Computed values

Formula; Case; Theory; Remark; Shortest interfacial W-Ni bond, adsorbate W to substrate Ni [Å]; Shortest interfacial W-Al bond, adsorbate W to substrate Al [Å]; Shortest interfacial Cl-Al bond, adsorbate Cl to substrate Al [Å]; Shortest interfacial Cl-Ni bond, adsorbate Cl to substrate Ni [Å]; Largest adsorption-induced change in W-Cl bond length [Å]
clean NiAl(110) with adsorbed WCl6; coverage 1.08 × 10¹⁴ cm⁻², molecular state; r²SCAN+rVV10; "partly dissociated, with a bond stretched by over 18%; at best metastable, as a reacted form is lower in r2SCAN+rVV10"; 2.46; 3.04; 2.26; 2.27; 0.437